First-principles data

compound & space group & case & functional & remark & result \\
\hline
underdense amorphous InGaZnO$_4$ of density 5.24 g/cm³ & - & Ga atom (bonded to 4 O at 1.80 to 1.88 Å), no defects, quench #8 & r2SCAN with semicore states & such values missed their lab check; a learned potential made the glass; the sign means little, as η is near 1 & ⁷¹Ga quadrupole coupling constant (C_Q) 18.4 MHz \\
gas-phase reaction Hf(MeCp)2(CH3)2 + Si(OH)2(OSiH3)2 → Hf(OSi(OH)(OSiH3)2)(MeCp)(CH3)2 + MeCpH & - & second reactant: a molecular model of a geminal silanol; surface modeled: silica; MeCpH: 1-methylcyclopentadiene & transition-state theory with Eckart tunneling on PW6B95-D3(BJ)//ωB97X-D3(BJ) & not checked against measurements; part of the path wasn't followed, so the barrier may be higher & log10 of the high-pressure-limit rate constant (cm³ molecule⁻¹ s⁻¹) at 100 °C -24.2; log10 of the high-pressure-limit rate constant (cm³ molecule⁻¹ s⁻¹) at 200 °C -22.8; log10 of the high-pressure-limit rate constant (cm³ molecule⁻¹ s⁻¹) at 300 °C -21.9; log10 of the high-pressure-limit rate constant (cm³ molecule⁻¹ s⁻¹) at 400 °C -21.2 \\
amorphous In-Ga-Zn oxide (In:Ga:Zn = 5:1:3) & - & O atom (bonded to 4 In; 3.83 Å from the defect) at interstitial H (charge -1; as a hydroxyl; nearest metals Zn at 2.3 Å, Zn at 2.6 Å, Zn at 2.6 Å, In at 2.7 Å and Ga at 3.0 Å) & DFT (r2SCAN) & not checked against measurements; a learned potential made the glass; it may ionize in a larger cell; metals trap two of the electrons, and in HSE06 such forms are almost never as stable as charge +1; without the cell's charged background, about 0.2 eV higher per unit of positive charge; with the core hole its sign may differ & initial-state contribution to the O 1s binding energy shift from the average over O atoms in the defect-free film 0.45 eV; initial-state O 1s core-level shift (CLS) from the same atom's binding energy in the pristine structure 0.04 eV \\
O-doped (11-22)[1-100] symmetric tilt GB in hcp Ru & - & 1 solute atom per 0.95 nm² & DFT (r2SCAN) & this method missed its lab check & solute binding energy at the most stable site relative to an interstitial site in bulk Ru, negative if bound -0.67 eV \\
wurtzite CdS & P63mc & Ni on Cd's site, in the growth that favours it most, with chemical potentials relative to the elements of -0.13 eV for Ni and -0.65 eV for Cd & r2SCAN+rVV10 with HSE06 band edges & not checked against measurements & formation energy at the VBM for charge state +2 1.07 eV; formation energy at the VBM for charge state +1 0.27 eV; formation energy at the VBM for charge state 0 0.73 eV; formation energy at the VBM for charge state -1 2.89 eV; E$_{form}$ (E$_F$ at midgap) 0.73 eV \\
amorphous Ga-Zn oxide (Ga:Zn = 1:1) & - & Zn atom (bonded to 4 O at 1.89 to 2.05 Å) (the lower in coupling of 2 such), defect-free, quenched sample 1 & r2SCAN with semicore states & such values missed their lab check; a learned potential made the glass; the sign means little, as η is near 1 & QCC C_Q for Zn-67 -21.6 MHz \\
Sc(cyclo[CCHCHCHCH]) adsorbed on Al/Sc-terminated Al3Sc(111) & - & - & optB88-vdW//rev-vdW-DF2 & the same calculation in rev-vdW-DF2 missed its lab check & formation energy, ΔE$_{form}$, using solid Sc, CH$_4$ gas and H$_2$ gas as references 4.10 eV \\
SiC & #186 & 4H phase, isotropic in-plane tensile strain in (10-10), relaxed along the plane normal & DFT (r2SCAN) & - & effective elastic constant of the slowest sound wave at a biaxial strain of 10% 99.8 GPa; effective elastic constant of the slowest sound wave at a biaxial strain of 14% 61.2 GPa \\
HfO$_2$ & #137 & Cr$_{Hf}$ & r2SCAN with HSE06 band edges & this method missed its lab check on levels & ZPL position for electron capture by a center of charge 0 3.88 eV; relaxation energy for electron capture in charge state 0 1.97 eV; mean phonon energy E$_{ph}$ for capture of an electron by the 0 charge state 55 meV; lower-bound estimate of the Huang–Rhys parameter S for electron trapping in charge state 0 35.6; classical barrier for nonradiative electron capture in the 0 charge state 0.46 eV; PL FWHM (300 K, electron capture, initial charge 0) 0.88 eV \\
aqueous cleavage of the In-O bond of In(OH)2(H2O)-OSn(OH)3 (a cluster model of an oxide of In, Ga, Zn or Sn, such as IGZO or ITO) by HF2⁻ & - & 3 additional explicit waters, etchant concentration 1 mol/L, via initial coordination of the entering group to the metal & ωB97M-V/SMD//B3LYP-D4 & this method missed its lab check; rough, as its top isn't a saddle; the metal has fewer neighbors than in many solids, so may react far more easily than its film; the metal may hold too few waters; ωB97M-V's barriers on metals are below measured ones; forms with a further bridge, which can be much lower, were left out & maximum Gibbs energy rise from the reactants or any minimum to a later transition state at 25 °C 32.8 kJ/mol; log10(k$_{Eyring}$/s⁻¹) per bond at 25 °C with 1 mol/L etchant 7.0 \\
C & #227 & slip by 1/6[11-2] on (111), glide set, ε$_∥$ = +2% (biaxial, in the slip plane, tension positive) & PBEsol on r2SCAN geometries & not checked against measurements & γ$_{usf}$ with in-plane atomic positions held fixed and relaxation along the plane normal 5013 mJ/m²; generalized stacking fault energy (GSFE) at the end of the slip path, relaxed only normal to the fault plane 362 mJ/m² \\
Si vacancy near the interface of SiO2 on 4H-SiC(11-20) & - & 4H-SiC side of interface 2, depth 5.3 Å, site with 4 C neighbors & DFT (r2SCAN) & one site in one model; a metastable level in HSE06; the defect moves or rebonds away from this site; the same calculation in HSE06 missed its lab check & thermodynamic transition level ε(+1/-1) relative to the 4H-SiC valence band maximum 1.35 eV \\
the gas-phase dissociative electron attachment e⁻ + CCl2I → CCl2 + I⁻ & - & - & r2SCAN-D4//ωB97X-D3(BJ) & not checked against measurements & thermochemical threshold E$_{th}$(0 K) -1.18 eV \\
clean GaN(10-10) & - & band of the O-H stretch of OH bonded to Ga (one mode per cell) at the reacting site after the step H2O(g) → OH* + H* (at two bonded surface atoms (bare Ga and bare N)), A$_{cell}$ = 1.3 nm² & DFT (PBEsol) & not checked against measurements; the product may have lower forms & infrared intensity per cell for polarization perpendicular to the surface 0.3 km/mol \\
non-crystalline In–Ga–Zn oxide with [In]:[Ga]:[Zn] = 2:1:1 & - & O atom (neighbours Ga at 1.83 Å (which has 4 O), In at 2.13 Å (5 O), In at 2.16 Å (5 O)), no defects, quench #7 & DFT (r2SCAN) & not checked against measurements; a learned potential made the glass & initial-state contribution to the O 1s binding energy shift from the average over O atoms in the defect-free film -0.20 eV \\
Mo(NtBu)2(NMe2)2 adsorbed on dried amorphous SiO2, with strained, exposed Si and 1.4 free OH per nm² & - & non-dissociative adsorption, θ = 0.34 nm⁻² & rev-vdW-DF2//r2SCAN+rVV10 & the same calculation in r2SCAN+rVV10 missed its lab check; one small patch, and a learned potential made the glass; the surface is metastable, as it has a lower form & E$_{ad}$ (negative values indicate attraction to the surface) -3.00 eV \\